With r2SCAN on HSE06 geometries, we obtain for Ti in an interstitial position in diamond cubic silicon (space group Fd-3m) (charge 0, spin 1, about C3v symmetry, nucleus: Si with 4 Si at 2.35 to 2.36 Å, 4.52 Å from the atom with the most spin, mean of 3 alike) (remark: the ground state is unsure; the isotropic part lacks core polarization) a Si-29 contact hyperfine constant of 7.93 MHz and a b(²⁹Si) (A∥ = a + 2b) of -0.18 MHz. Calculations on substitutional Na on the Ga site in zinc-blende gallium arsenide (space group F-43m) (net magnetization 1 μB (q = -1), 0 μB (q = -2)) with r²SCAN (remark: from an extrapolated curve; such values missed their lab check) yield a reorganisation energy λ for q = -1, starting at the q = -2 equilibrium geometry of 0.13 eV and a Huang–Rhys factor in charge state -1, starting from the geometry of charge state -2 of 15. With r2SCAN with HSE06 band edges, we obtain for Mn in an interstitial position in silicon carbodiimide nitride (Si2CN4) (space group Aea2) (remark: a lower state may be missing; less sure for a partly filled d or f shell; an unsure finite-size correction; the host's gap may be too narrow) a (2+/1+) CTL above the VBM of 2.40 eV and a (2+/1+) CTL below the CBM of 3.37 eV. With PBEsol ΔSCF on r2SCAN+rVV10 geometries, we obtain for a surface Ti atom (bonded to 5 O, and to S of the adsorbate; 0.7 Å below the adsorbate-free surface's top heavy atom) beside intact adsorbed EtSH on pristine (101) facet of anatase TiO2 (surface coverage 0.86 nm⁻²) (remark: its lab check passed, but had no case like this; less sure for a transition metal in a compound) a Ti 2p3/2 relative binding energy (substrate line set to zero) of -0.10 eV.